Simulation summary

formula	space group	case	method	result	measured
Ge4STe3	R-3m	-	DFT-r2SCAN	density ρ 5.910 g/cc; average nearest-neighbour interatomic distance 2.894 Å; lattice constant a 4.131 Å; lattice parameter c 40.23 Å; average Ge-site bond length (6 nearest neighbors) 2.918 Å	-
tetragonal GaZn2Lu3	#123	-	DFT-r2SCAN	density ρ 9.680 g/cc; average nearest-neighbour interatomic distance 2.993 Å; lattice constant a 3.462 Å; lattice parameter c 10.38 Å; average Lu-site bond length (8 nearest neighbors) 2.998 Å	-
monoclinic ScYSi2O7	#5	-	DFT-PBEsol	density ρ 3.759 g/cc; average nearest-neighbour interatomic distance 1.731 Å; lattice constant a 6.689 Å; cell length b 8.675 Å; lattice parameter c 4.695 Å; cell angle beta (conventional cell) 101.6 °	-
tetragonal SnMn2	#139	-	DFT-PBEsol	density ρ 8.880 g/cc; average nearest-neighbour interatomic distance 2.586 Å; lattice constant a 3.174 Å; lattice parameter c 8.488 Å; average Mn-site bond length (14 nearest neighbors) 2.820 Å	-
tetragonal AlB4P4Sb	#82	-	DFT-r2SCAN	density ρ 3.643 g/cc; average nearest-neighbour interatomic distance 2.054 Å; lattice constant a 7.669 Å; lattice parameter c 4.896 Å; average Al-site bond length (4 nearest neighbors) 2.321 Å	-
cubic AuNaK2F6	#225	-	DFT-r2SCAN	density ρ 4.344 g/cc; average nearest-neighbour interatomic distance 2.299 Å; lattice constant a 8.574 Å; average Au-site bond length (6 nearest neighbors) 2.107 Å	-
BaZrCo2	P4/mmm	-	DFT-r2SCAN	density ρ 6.874 g/cc; average nearest-neighbour interatomic distance 2.864 Å; lattice constant a 3.361 Å; lattice parameter c 7.409 Å; average Ba-site bond length (14 nearest neighbors) 3.403 Å	-
orthorhombic Hf2CaBaO6	#44	-	DFT-r2SCAN	density ρ 7.617 g/cc; average nearest-neighbour interatomic distance 2.165 Å; lattice constant a 5.835 Å; cell length b 8.135 Å; lattice parameter c 5.790 Å; average Ba-site bond length (5 nearest neighbors) 2.730 Å	-
BeTe	F-43m	-0.75% uniaxial strain along [001]	DFT-r2SCAN	density ρ 5.014 g/cc; average nearest-neighbour interatomic distance 2.449 Å; distance from beryllium to the closest atom in its first coordination shell 2.449 Å; distance from Be to its farthest first-shell neighbor 2.449 Å; average strain perpendicular to the loading direction 0.211 %	unstrained BeTe (zincblende, F-43m): density = 5.09 g/cm³ (calculated (X-ray) density)
monoclinic MgCa3PNI2	#6	-	DFT-r2SCAN	density ρ 3.663 g/cc; average nearest-neighbour interatomic distance 2.605 Å; lattice constant a 6.889 Å; cell length b 4.002 Å; lattice parameter c 7.741 Å; cell angle beta (conventional cell) 109.7 °	-
monoclinic ScHg2AgSe3S	#8	-	DFT-r2SCAN	density ρ 6.190 g/cc; average nearest-neighbour interatomic distance 2.544 Å; lattice constant a 8.585 Å; cell length b 8.537 Å; lattice parameter c 7.379 Å; cell angle beta (conventional cell) 125.3 °	-
cubic InB3N4	#215	-	DFT-r2SCAN	density ρ 5.228 g/cc; average nearest-neighbour interatomic distance 1.711 Å; lattice constant a 4.012 Å; mean interatomic distance between boron and its 4 nearest neighbouring atoms 1.674 Å; mean interatomic distance between indium and its 4 nearest neighbouring atoms 1.969 Å	-